Calculated properties

AlN, Ca_Al-V_N associate, charge -1, spin 1/2, about C1 symmetry, nucleus: Ca with 4 N at 2.20 to 2.95 Å, part of the defect, 2.94 Å from the atom with the most spin by PBEsol on HSE06 geometries (remark: the isotropic part lacks core polarization) → ⁴³Ca Fermi contact coupling -2.04 MHz, anisotropic ⁴³Ca hyperfine constant b (A∥ = a + 2b) -3.08 MHz
indium zinc oxide (amorphous, 5 In per 1 Zn), O atom (neighbours Zn at 2.08 Å (which has 4 O), In at 2.18 Å (5 O), In at 2.20 Å (6 O), In at 2.35 Å (6 O)), pristine, quenched model 2, 1 eV broadening, energies calibrated against the measured ZnO peak by r²SCAN with half a core hole (remark: such values missed their lab check; a learned potential made the glass) → oxygen K-edge XAS onset (0.25 Mb cross-section threshold) 530.85 eV, O K-edge XAS centroid (528–548 eV) 538.27 eV, O K-edge XAS peak position (1st of 2 peaks) 532.9 eV, O K-edge XAS peak position (peak 2 of 2) 537.9 eV
α-cristobalite SiO2(101) with 4.9 single silanols per nm², reaction O-SiH2(NEt2)* + OH → O-SiH2(OH)* + NEt2 (ligand's substitution by a radical; following O-H* + SiH2(NEt2)2 → O-SiH2(NEt2)* + HNEt2; the grafted Si is bonded to one O of the surface), 1.63 nm² cell by RPBE//r²SCAN+rVV10 (remark: not checked against measurements; no saddle was found) → overall kinetic barrier for reaction and desorption (largest cumulative climb between any state and a later one) 0.00 eV
pristine Co(0001), surface Co atom (bonded to 9 Co, and to Zr of the adsorbate; 0.2 Å below the adsorbate-free surface's top heavy atom) beside intact adsorbed ZrCl4, θ = 1.19 nm⁻² by r²SCAN on r²SCAN+rVV10 geometries → ground-state Bader charge of Co -0.44 e, Bader atomic charge q(Co) in the core-hole final state, hole charge counted -0.46 e, spin magnetic moment localised on the cobalt site in the ground state (GS) 1.31 μB, local spin magnetic moment on Co in the core-hole state 0.20 μB